Calculated properties

We ran HSE06 on a near-interface Si DB (three Si back bonds) with extra Cl in HfSiO$_4$/Si(001) (interface 1 (HfSiO$_4$ on the upper Si(001) face), 0.7 Å into the Si) (remark: one site in one model; the site was built around H, so may be tight; a lower structure may be missing; not checked against measurements) and found that its passivation energy relative to Cl$_2$ molecules (negative if exothermic) with the Fermi level at Si midgap is -2.06 eV and its E(products) − E(reactants) for passivation by HCl yielding 1/2 H$_2$, with ε$_F$ at silicon midgap is -1.08 eV.

When an O vacancy with added Cl near the interface of nitrided SiO2 on the polar faces of 4H-SiC (0.9 Å into the amorphous SiO2 from interface 1, the Si face, (0001), of 4H-SiC against nitrided SiO2) is calculated with r2SCAN (remark: one site in one model; not checked against measurements), the passivation reaction energy referenced to Cl$_2$ molecules, with the Fermi level at midgap of 4H-SiC (negative = exothermic) is -1.79 eV and the passivation energy using HCl, liberating 1/2 H$_2$, negative when exothermic, with E$_F$ at gap centre of 4H-SiC is -0.82 eV.

We ran r2SCAN on a Si dangling bond (backed by two Si and one O) with added Cl near the interface of SiO2 on Si(001) (1.3 Å into the Si from interface 1) (remark: one site in one model; the site was built around H, so may be tight; a lower structure may be missing; not checked against measurements) and found that its passivation energy relative to Cl$_2$ molecules (negative if exothermic) with the Fermi level at Si midgap is -3.11 eV and its E(products) − E(reactants) for passivation by HCl yielding 1/2 H$_2$, with ε$_F$ at silicon midgap is -2.14 eV.